Calculated properties

Within HSE06, Sc on the Mg site neighboring Ga on the Mg site (Sc<sub>Mg</sub>–Ga<sub>Mg</sub>) in MgO (space group Fm-3m) (charge -1, spin 1/2, about C2v symmetry, nucleus: O with 5 Mg at 2.03 to 2.13 Å and 1 Sc at 2.20 Å, 2.2 Å from the atom with the most spin, mean of 2 alike) (remark: the sign means little, as η is near 1) is found to have a ¹⁷O C<sub>Q</sub> of -0.76 MHz and an electric field gradient asymmetry parameter of 0.90.
Within r2SCAN on HSE06 geometries, Co on the Ti site (Co<sub>Ti</sub>) in anatase TiO<sub>2</sub> (charge -1, spin 2, about Cs symmetry, nucleus: O with 1 Co at 1.88 Å and 2 Ti at 1.92 to 1.97 Å, 1.88 Å from the atom with the most spin) is found to have a ¹⁷O C<sub>Q</sub> of -2.15 MHz and a net spin within the atom's Voronoi cell of 0.196 electrons.
Te on O's site in monoclinic HfO2 (space group P21/c) (charge -1, spin 1/2, on the O site with 3 Hf at a mean 2.08 Å, about C1 symmetry, nucleus: O with 3 Hf at 2.05 to 2.24 Å, 2.24 Å from the atom with the most spin) was studied in r2SCAN on HSE06 geometries, where its ¹⁷O C<sub>Q</sub> equals 1.82 MHz and its net spin within the atom's Voronoi cell equals 0.043 electrons.
Within r2SCAN on HSE06 geometries, Mn on the Zr site (Mn<sub>Zr</sub>) in monoclinic ZrO<sub>2</sub> (space group P2<sub>1</sub>/c) (charge -2, spin 5/2, about C1 symmetry, nucleus: O with 2 Zr at 1.97 to 2.08 Å and 1 Mn at 2.09 Å, 2.09 Å from the atom with the most spin) is found to have a ¹⁷O C<sub>Q</sub> of 0.31 MHz and a net spin within the atom's Voronoi cell of 0.055 electrons.
Within r2SCAN on HSE06 geometries, F on O's site next to F on O's site in alpha-Al2O3 (space group R-3c) (charge +1, spin 1/2, about C2 symmetry, nucleus: O with 4 Al at 1.86 to 2.03 Å, 1.86 Å from the atom with the most spin, mean of 2 alike) (remark: this charge is never the stable one) is found to have a ¹⁷O C<sub>Q</sub> of 2.62 MHz and a net spin within the atom's Voronoi cell of 0.036 electrons.
Within r2SCAN on HSE06 geometries, N on the O site neighboring Al on the Zr site (N<sub>O</sub>–Al<sub>Zr</sub>) in ZrHfO<sub>4</sub> (space group Pc) (polar orthorhombic phase, Hf and Zr in alternate (001) planes, charge +3, spin 1/2, on the O site with 1 Hf and 2 Zr at a mean 2.11 Å, about C1 symmetry, nucleus: O with 1 Al at 1.90 Å, 1 Zr at 2.16 Å and 2 Hf at 2.22 to 2.27 Å, 2.59 Å from the atom with the most spin) is found to have a ¹⁷O C<sub>Q</sub> of -2.02 MHz and a net spin within the atom's Voronoi cell of 0.012 electrons.
Within r2SCAN on HSE06 geometries, K on the Ga site (K<sub>Ga</sub>) in β-Ga<sub>2</sub>O<sub>3</sub> (charge +2, spin 2, on the Ga site with 4 O at a mean 1.84 Å, about C1 symmetry, nucleus: O with 3 Ga at 1.86 to 2.01 Å, 5.29 Å from the atom with the most spin) (remark: a lower, rearranged state exists; the ground state is unsure) is found to have a ¹⁷O C<sub>Q</sub> of 2.88 MHz and a net spin within the atom's Voronoi cell of 0.367 electrons.
A vacancy of O next to a vacancy of O in ZrSiO4 (space group I41/amd) (charge +1, spin 1/2, about C2v symmetry, nucleus: O with 1 Si at 1.63 Å and 2 Zr at 2.05 to 2.29 Å, 5.52 Å from the atom with the most spin, mean of 2 alike) was studied in r2SCAN on HSE06 geometries, where its ¹⁷O C<sub>Q</sub> equals -2.86 MHz and its net spin within the atom's Voronoi cell equals 0.004 electrons.
Within r2SCAN on HSE06 geometries, S on the O site neighboring N on the O site (S<sub>O</sub>–N<sub>O</sub>) in alpha-quartz SiO<sub>2</sub> (charge 0, spin 1/2, about C1 symmetry, nucleus: O with 2 Si at 1.61 to 1.62 Å, 2.62 Å from the atom with the most spin) is found to have a ¹⁷O C<sub>Q</sub> of -4.77 MHz and a net spin within the atom's Voronoi cell of 0.041 electrons.
Ti on Y's site in cubic Y2O3 (space group Ia-3) (charge +2, spin 1/2, on the Y site with 6 O at a mean 2.28 Å, about C1 symmetry, nucleus: O with 3 Y at 2.25 to 2.36 Å, with the most spin) was studied in r2SCAN on HSE06 geometries, where its ¹⁷O C<sub>Q</sub> equals -13.0 MHz and its net spin within the atom's Voronoi cell equals 0.722 electrons.
Within PBEsol on HSE06 geometries, Ru on the Ti site (Ru<sub>Ti</sub>) in antiferrodistortive TiSrO<sub>3</sub> (charge +2, spin 1, about C1 symmetry, nucleus: O with 1 Ru at 1.87 Å, 1 Ti at 2.12 Å and 3 Sr at 2.71 to 2.81 Å, 1.87 Å from the atom with the most spin) (remark: some of the distortion may be the host's own; the sign means little, as η is near 1) is found to have a ¹⁷O C<sub>Q</sub> of 2.55 MHz.
Within r2SCAN on HSE06 geometries, Na on the Zn site neighboring Cu on the Zn site (Na<sub>Zn</sub>–Cu<sub>Zn</sub>) in wurtzite ZnO (space group P6<sub>3</sub>mc) (charge -1, spin 1/2, about Cs symmetry, nucleus: O with 3 Zn at 1.96 to 1.98 Å and 1 Cu at 1.99 Å, 1.99 Å from the atom with the most spin) is found to have a ¹⁷O C<sub>Q</sub> of -0.85 MHz and a net spin within the atom's Voronoi cell of 0.035 electrons.
Antisite Si on the Hf sublattice neighboring La on the Hf site (Si<sub>Hf</sub>–La<sub>Hf</sub>) in hafnon (HfSiO<sub>4</sub>) (charge -2, spin 1/2, about C1 symmetry, nucleus: O with 1 Si at 1.60 Å and 1 Hf at 2.10 Å, 2.6 Å from the atom with the most spin) was studied in r2SCAN on HSE06 geometries, where its ¹⁷O C<sub>Q</sub> equals -2.52 MHz and its net spin within the atom's Voronoi cell equals 0.045 electrons.
Within r2SCAN on HSE06 geometries, Al on Si's site next to B on Si's site in Si2N2O (space group Cmc21) (charge 0, spin 1, about C1 symmetry, nucleus: O with 1 B at 1.44 Å and 1 Si at 1.63 Å, 2.42 Å from the atom with the most spin) is found to have a ¹⁷O C<sub>Q</sub> of -6.30 MHz and a net spin within the atom's Voronoi cell of 0.083 electrons.
Cr on Sn's site in rutile SnO2 (space group P42/mnm) (charge +2, spin 1, about C2v symmetry, nucleus: O with 1 Cr at 1.88 Å and 2 Sn at 2.13 to 2.16 Å, 1.88 Å from the atom with the most spin, mean of 4 alike) was studied in HSE06 (remark: the sign means little, as η is near 1), where its ¹⁷O C<sub>Q</sub> equals 4.14 MHz and its electric field gradient asymmetry parameter equals 0.90.